Calculated properties

compound, space group, system, theory, remark, specific surface energy [J/m2]
ordered Ga0.25Al0.75P0.25Sb0.75, R3m, "(11-20) slab, slab thickness = 10.6 Å", HSE, doubtful: it includes the strain energy of another functional's geometry, 0.55